DFT results

## LuAu2In in Fm-3m
DFT-PBE results
formation energy: -0.66 eV per atom

## LiAuS in Fddd
PBE+D3(BJ) results
formation energy: -0.78 eV per atom

## SrCaHfAlO6 in F-43m
DFT-PBE results
formation energy: -2.97 eV per atom

## GaBP2 in P3m1
DFT-PBE results
formation energy: -0.14 eV per atom

## BaS3 in P-421m
PET-OMat-S (machine-learned potential) results
formation energy: -1.06 eV per atom

## PbSrTi2O6 in P4/mmm
DFT-PBE results
formation energy: -2.73 eV per atom

## Fe4CoNi in Pm
DFT-PBEsol results
formation energy: 0.02 eV per atom

## InScAl2S6 in Cm
DFT (LDA) results
remark: doubtful: it includes the strain energy of another functional's geometry
formation energy: -1.23 eV per atom